Simulation summary

Ba3IrCl2 in C2/m | r2SCAN+rVV10 | volume per atom: 33.0 Å³/atom
Sm3Rh4Sn13 in Pm-3n | r2SCAN meta-GGA | electric field gradient Vzz at Rh: 1.60 ×10²¹ V/m² | ηQ(Rh): 0.00
MgRh6Ge4 in P-6m2 | r2SCAN meta-GGA | Re εr at 633 nm wavelength: 1.2 | ε″(633 nm): 18
K3CaHP2O8 in C2/m | r2SCAN shifted to the HSE06 gap | n(589 nm) at 9° from c: 1.57 | index of refraction for b-polarized light (589 nm): 1.58 | refractive index at 589 nm nearly normal to the bc plane: 1.60; vs experiment: K3CaHP2O8 (phase not stated): refractive index 1.575 (at 589 nm, greatest principal value)
La4CuAg in P4/mmm | r2SCAN meta-GGA | Re εr at 633 nm wavelength: -8.7 | ε″(633 nm): 20
RhIr2Zn5 in I4/mmm | r2SCAN meta-GGA | ΔHf: -0.31 eV per atom
SrSn(SO4)2 in P-3 | r2SCAN meta-GGA | DOS effective mass md* of the conduction band: 6.8 m_0 | conduction-band effective DOS at 300 K: 4.4e+20 per cm³ | splitting between the lowest and second-lowest conduction bands: 0.78 eV | hole effective mass mh*: 2.6 m_0 | valence-band density-of-states effective mass: 3.6 m_0 | effective density of states in the valence band at 300 K: 1.7e+20 per cm³
CsCoScF6 in C2/m | r2SCAN+U | energy above hull (E_hull): 0.0 meV atom⁻¹ | volumetric mass density: 3.83 g cm⁻³
La5Ru2Bi in I4/mcm | r2SCAN meta-GGA | density of states at the Fermi level with spin-orbit coupling: 0.79 per eV per atom
Cs3AsBr6 in P21/c | r2SCAN+rVV10 | normalized first moment of the occupied Br 4p projected density of states about the VBM: -1.31 eV
Ba3LaIrO6 in R-3c | r2SCAN meta-GGA | energy above hull (E_hull): 0.0 meV atom⁻¹ | atomization energy per atom: 5.74 eV per atom | volumetric mass density: 7.52 g cm⁻³ | formation energy E_f calculated with spin–orbit coupling (SOC): -2.638 eV per atom
PrAu2Si2 in I4/mmm | r2SCAN meta-GGA | density of states at the Fermi level with spin-orbit coupling: 0.24 per eV per atom
Sr7Sb3O2 in I4/mmm | r2SCAN+rVV10 | ρλ figure of merit along the worst transport axis: 164 ×10⁻¹⁶ Ω m²
SrEuH2Br2 in P4mm | HSE06 hybrid DFT | calculated minimum direct band gap: 2.87 eV
YCuAg2 in Cmcm | r2SCAN meta-GGA | optical reflectivity R at 450 nm: 49 % | optical reflectivity R at 550 nm: 52 % | optical reflectivity R at 633 nm: 60 % | optical reflectivity R at 650 nm: 61 %
Ca2Cu3O4Br2 in I4/mmm | r2SCAN meta-GGA | site-projected magnetic moment of O: 0.08 μB